DFT results

hydroxylated m-HfO₂(-111) slab with 2.3 singly coordinated and 2.3 bridge-bonded OH groups per nm² of surface, surface Hf atom (bonded to 6 O, and to I of the adsorbate; 1.5 Å below the adsorbate-free surface's top heavy atom) beside the adsorbed product of the step O-HfI3* + H2O → O-HfI2(OH)* + HI (earlier: HfI4 binds at O-H and loses I as HI), coverage 0.76 per nm² by r2SCAN on r2SCAN+rVV10 geometries (remark: the product may have lower forms) => ground-state q_Bader(Hf) 2.63 e, Bader charge of Hf with the core hole (hole charge included) 2.70 e